DFT results

* AlCu in Pm-3m, no. 221: HSE06 calculated bandgap energy 0.00 eV [lab value: AlCu (C2/m): band gap 0 eV (metallic, no gap)]
* 2H delafossite silver aluminium oxide, [11-20], [0001] shear strain component = +1.12%: WC calculated bandgap energy 1.50 eV [lab value: unstrained AgAlO2 (β, cristobalite type): band gap 2.83 eV]
* SnGe2N4 in Imma, +0.5% biaxial strain in the (010) plane: r2SCANh calculated bandgap energy 1.88 eV
* ordered MoS0.5SeTe0.5 in R3m, no. 160, +1.2% (0001) biaxial strain: LC-ωPBE calculated bandgap energy 3.87 eV